Computed values

At the DFT-r2SCAN level, tetragonal Zr₂CoNiSb₂ (zirconium cobalt nickel antimonide) [No. 115] shows a density of states N(E) averaged over approximately EF ± 0.2 eV of 0.431 states/eV per atom, a Voigt–Reuss–Hill shear modulus of 75.89 GPa, a Young's modulus (Voigt–Reuss–Hill average) of 192.6 GPa, a C11 of 235.1 GPa, a C12 of 106.1 GPa and a C13 of 75.95 GPa. According to DFT (LDA), hcp V has a density of states N(E) averaged over approximately EF ± 0.2 eV of 1.602 states/eV per atom, a Fermi velocity averaged over the Fermi surface of 3.473 10⁵ m/s and a ΔE vs. BCC of 274.7 meV/atom.